Computed values

trigonal PtSrSeO6 [P312] / MACE-MPA-0 (machine-learned potential) / Voigt–Reuss–Hill shear modulus 43.96 GPa / aggregate Young's modulus Y (VRH) 114.4 GPa / single-crystal elastic constant C11 212.1 GPa / single-crystal elastic constant C12 87.96 GPa / single-crystal elastic constant C13 52.02 GPa / single-crystal elastic constant C33 112.8 GPa
tetragonal VCuAg2Te4 [P-42m] / PET-MAD-S 1.6 (machine-learned potential) / Voigt–Reuss–Hill shear modulus 10.10 GPa / aggregate Young's modulus Y (VRH) 26.01 GPa / single-crystal elastic constant C11 38.19 GPa / single-crystal elastic constant C12 10.36 GPa / single-crystal elastic constant C13 11.60 GPa / single-crystal elastic constant C33 40.20 GPa
tetragonal Ba4AsTe2I [I4/mmm] / PET-OMAD-S (machine-learned potential) / Voigt–Reuss–Hill shear modulus 14.89 GPa / aggregate Young's modulus Y (VRH) 37.94 GPa / single-crystal elastic constant C11 72.09 GPa / single-crystal elastic constant C12 7.61 GPa / single-crystal elastic constant C13 9.28 GPa / single-crystal elastic constant C33 56.69 GPa
orthorhombic Al4SrBaS4Se4 [C222] / PET-OMat-S+D3(BJ) (machine-learned potential) / Voigt–Reuss–Hill shear modulus 20.95 GPa / aggregate Young's modulus Y (VRH) 52.53 GPa / maximum zone-centre vibrational frequency of the computational cell 478.6 1/cm / mixing enthalpy with respect to Cccm BaAl2S2Se2 and Cccm SrAl2S2Se2 3.186 meV/atom / VRH Poisson's ratio 0.254 / polycrystalline P-wave velocity 4.211 km/s
monoclinic GaB3PAs3 [Cm] / PET-OMat-S (machine-learned potential) / Voigt–Reuss–Hill shear modulus 83.81 GPa / aggregate Young's modulus Y (VRH) 200.3 GPa / VRH Poisson's ratio 0.195 / estimated Vickers hardness (empirical correlation) 12.65 GPa / polycrystalline P-wave velocity 6.791 km/s / shear sound speed (polycrystalline) 4.179 km/s
cubic Zn7Ta [Fm-3m] / PET-OMat-S (machine-learned potential) / Voigt–Reuss–Hill shear modulus 32.58 GPa / aggregate Young's modulus Y (VRH) 87.32 GPa / single-crystal elastic constant C11 111.6 GPa / single-crystal elastic constant C12 80.64 GPa / single-crystal elastic constant C44 53.33 GPa / VRH Poisson's ratio 0.340
monoclinic TaLaSr2O6 [C2/m] / SevenNet-0 (machine-learned potential) / Voigt–Reuss–Hill shear modulus 47.70 GPa / aggregate Young's modulus Y (VRH) 126.4 GPa / VRH Poisson's ratio 0.325 / polycrystalline P-wave velocity 5.392 km/s / shear sound speed (polycrystalline) 2.746 km/s / Debye temperature from elastic constants 367.3 K
trigonal In2Zr3Lu [P-3m1] / PET-OMat-S (machine-learned potential) / Voigt–Reuss–Hill shear modulus 42.23 GPa / aggregate Young's modulus Y (VRH) 108.6 GPa / single-crystal elastic constant C11 150.7 GPa / single-crystal elastic constant C12 75.43 GPa / single-crystal elastic constant C13 38.46 GPa / single-crystal elastic constant C33 157.3 GPa
monoclinic Hg3Zn3Se2S4 [Cm] / PET-MAD-S 1.6 (machine-learned potential) / Voigt–Reuss–Hill shear modulus 20.80 GPa / aggregate Young's modulus Y (VRH) 55.89 GPa / VRH Poisson's ratio 0.343 / polycrystalline P-wave velocity 3.716 km/s / shear sound speed (polycrystalline) 1.815 km/s / Debye temperature from elastic constants 211.2 K
tetragonal PdKRbH2 [I4mm] / PET-OMAD-S (machine-learned potential) / Voigt–Reuss–Hill shear modulus 7.48 GPa / aggregate Young's modulus Y (VRH) 19.41 GPa / single-crystal elastic constant C11 27.20 GPa / single-crystal elastic constant C12 15.56 GPa / single-crystal elastic constant C13 8.59 GPa / single-crystal elastic constant C33 25.59 GPa
Nb2GaP [R-3m] / PET-MAD-S 1.6 (machine-learned potential) / Voigt–Reuss–Hill shear modulus 46.98 GPa / aggregate Young's modulus Y (VRH) 125.8 GPa / single-crystal elastic constant C11 213.1 GPa / single-crystal elastic constant C12 85.59 GPa / single-crystal elastic constant C13 108.2 GPa / single-crystal elastic constant C33 152.5 GPa
tetragonal ScGaAg2S4 [I-4] / PET-OMAD-S (machine-learned potential) / Voigt–Reuss–Hill shear modulus 13.71 GPa / aggregate Young's modulus Y (VRH) 38.46 GPa / single-crystal elastic constant C11 76.12 GPa / single-crystal elastic constant C12 60.43 GPa / single-crystal elastic constant C13 59.65 GPa / single-crystal elastic constant C33 83.61 GPa